Computed values

the reaction CH3N(CH3)CHC(CH3)O* → N(CH3)2* + CH3C(CH)O* on Al/Cu-terminated η2-CuAl(001) (axes b < c < a) by harmonic transition-state theory on r²SCAN+rVV10//rev-vdW-DF2 (remark: the same calculation in rev-vdW-DF2 missed its lab check on barriers) => log10(k_f/s⁻¹) at 200 °C 6.6, log10(k_f/s⁻¹) at 300 °C 7.8, log10(k_f/s⁻¹) at 400 °C 8.7, log10 of the reverse rate coefficient in s⁻¹ per surface site at 300 °C, for unit coverages of the reacting species 1.4
reaction CH3N(C)CH2C(CH3)O* + O* → CH3N(C)CH2C(CH2)O* + OH* on the Ni(111) surface by harmonic transition-state theory on optB88-vdW//rev-vdW-DF2 (remark: the same calculation in rev-vdW-DF2 missed its lab check on barriers; the barrier may be too low, as DFT didn't follow the whole path) => log10(k_f/s⁻¹) at 200 °C, per site at unit coverages 7.2, log10(k_f/s⁻¹) at 300 °C, per site at unit coverages 8.3, log10(k_f/s⁻¹) at 400 °C, per site at unit coverages 9.0, log10 of the reverse rate coefficient in s⁻¹ per surface site at 300 °C, for unit coverages of the reacting species 7.0